* pentavanadium trisilicide (space group P63/mcm), neutral missing vanadium atom (15-fold site), cell size N_atoms = 32: PBE average displacement of first-nearest-neighbor atoms away from the defect site -0.001 Å, largest host-atom relaxation distance 0.239 Å
* zinc(II) sulfide (space group P42/mnm), neutral missing sulfur atom, cell size N_atoms = 32: PBEsol average displacement of first-nearest-neighbor atoms away from the defect site -0.240 Å, largest host-atom relaxation distance 0.711 Å
* LiYNCl (space group R3m), neutral missing nitrogen atom, cell size N_atoms = 28: PBE average displacement of first-nearest-neighbor atoms away from the defect site 0.162 Å, largest host-atom relaxation distance 0.293 Å
* Hf3Cu4Ge2 (space group P-62m), neutral missing hafnium atom, cell size N_atoms = 27: LDA average displacement of first-nearest-neighbor atoms away from the defect site -0.033 Å, largest host-atom relaxation distance 0.348 Å